Task: estimate the LDA result for NbN on eight Al–N bilayers on GaN at a strain of −1.5%, with In incorporated in channel plane 3 (remark: planes in order from the GaN).
Answer: sheet density 21.7 10¹²/cm², least buckling of a nitride plane 0.57 Å, depth of the electron gas 5.56 Å and subband splitting 1.12 eV

Task: estimate the PBE result for Hf on nitride planes Al·Al·Ga·Al·Al·Ga·Al·Al on GaN at −1% strain (remark: planes in order from the GaN).
Answer: sheet density 8.35 10¹²/cm², mean barrier height 1.16 eV, least buckling of a nitride plane 0.60 Å, depth of the electron gas 14.3 Å and subband splitting 0.326 eV

Task: estimate the PBE result for the −2%-strained heterostructure on GaN with a 7 ML AlN layer, a 3 ML GaN layer, Zr on top and In incorporated in channel monolayer 2 (remark: planes in order from the GaN).
Answer: sheet density 13.3 10¹²/cm², least buckling of a nitride plane 0.61 Å, depth of the electron gas 3.84 Å and subband splitting 0.990 eV

Task: estimate the LDA result for TaC on nitride planes Al·Al·Al·Al·Al·Al·Al·Al·Al·Al·Al·Al on GaN at +0% strain, In in channel plane 4 (remark: planes in order from the GaN).
Answer: sheet density 24.8 10¹²/cm², mean barrier height 2.15 eV, least buckling of a nitride plane 0.55 Å, depth of the electron gas 7.44 Å and subband splitting 1.01 eV

Task: estimate the PBE result for NbC on nitride planes Al·Al·Al·Al·Al·Al·Al·Al·Al·Al·Al·Al on GaN at +0% strain, In in channel plane 2 (remark: planes in order from the GaN).
Answer: sheet density 21.0 10¹²/cm², mean barrier height 1.99 eV, least buckling of a nitride plane 0.58 Å, depth of the electron gas 3.83 Å and subband splitting 0.822 eV

Task: estimate the PBE result for the −1%-strained AlN/GaN heterojunction with a 14 ML barrier and a top contact of TiC (remark: planes in order from the GaN).
Answer: sheet density 14.2 10¹²/cm², mean barrier height 2.13 eV, least buckling of a nitride plane 0.59 Å, depth of the electron gas 13.1 Å and subband splitting 0.328 eV

Task: estimate the GGA-PBEsol result for the TiN/AlN/GaN heterostructure at a strain of −1.5% with a nine-monolayer AlN barrier and In in channel plane 2 (remark: planes in order from the GaN).
Answer: sheet density 18.3 10¹²/cm², mean barrier height 1.89 eV, least buckling of a nitride plane 0.59 Å, depth of the electron gas 3.62 Å and subband splitting 0.973 eV

Q: What does PBE give for Ti on nitride planes Al·Al·Al·Ga·Al·Al·Al on GaN at −2.15% strain, In in channel plane 2 (remark: planes in order from the GaN)?
A: The sheet density is 15.1 10¹²/cm², the mean barrier height is 1.52 eV, the depth of the electron gas is 3.82 Å and the subband splitting is 1.01 eV.

Task: estimate the LDA result for HfN on nitride planes Al·Al·Al·Al·Al·Al·Al·Al·Al·Al·Al·Ga on GaN at −1% strain, In in channel plane 3 (remark: planes in order from the GaN).
Answer: sheet density 43.4 10¹²/cm², mean barrier height 1.49 eV, least buckling of a nitride plane 0.55 Å, depth of the electron gas 5.38 Å and subband splitting 1.13 eV

Q: What does LDA give for −2%-strained GaN heterostructure with five AlN and then three GaN monolayers, a top layer of MoN and indium in plane 2 of the channel (remark: planes in order from the GaN)?
A: The sheet density is 11.9 10¹²/cm², the mean barrier height is 1.61 eV, the least buckling of a nitride plane is 0.58 Å, the depth of the electron gas is 3.51 Å and the subband splitting is 1.04 eV.